Calculated properties

formula & symmetry & case & method & V/N [Å³/atom] \\
\hline
Mn-Pt-Al compound Mn2PtAl3 & Pmmm, orthorhombic & 90-degree spiral spin configuration & DFT-PBEsol & 13 \\
Ta-Ti-Co compound TaTiCo10 & Pmmm, orthorhombic & - & DFT-PBEsol & 11 \\
Sc2S2Se & R-3m, rhombohedral & - & SCAN+rVV10 & 22 \\
Ba2Pt2Pd2Sb3 (barium platinum palladium antimonide) & I-4m2, tetragonal & - & DFT-r2SCAN & 26 \\